Simulation summary

compound; case; functional; remark; core-level W 4f7/2 binding energy (from the Fermi level, calibrated to one measured line) [eV]; core-level W 4f7/2 binding-energy shift (relative to the substrate's own line) [eV]; initial-state part of the W 4f7/2 shift (relative to the substrate's own line) [eV]; final-state (screening) part of the W 4f7/2 shift (relative to the substrate's own line) [eV]
bare W(110); "surface W atom (bonded to 10 W, and to Si of the adsorbate; 0.1 Å above the adsorbate-free surface's top heavy atom; one of 3 alike) beside reacted SiCl2 (split into ClSi (on W) and Cl (on W)), coverage 0.88 per nm²"; r²SCAN ΔSCF on r²SCAN+rVV10 geometries; "its lab check passed, but had no case like this; other products may be lower"; 31.24; -0.15; 0.03; -0.18